Computed values

[DFT (PBEsol)] Mg2SnGeN4 (space group Pc): computed band gap = 1.79 eV
[DFT (PBEsol)] inverse perovskite Sc3InN, -3% uniaxial strain along [111]: min. optical phonon freq. at Γ (imag. as negative) = 151.8 cm^-1